DFT results

According to r2SCAN meta-GGA, Sr3GeO5 in P4/ncc, #130 has a formation energy from the elements of -2.79 eV per atom.
According to HSE06 hybrid DFT, NbBa2CsO5 in I4/mcm, #140 has a theoretical smallest direct band-gap energy Eg,dir of 3.46 eV.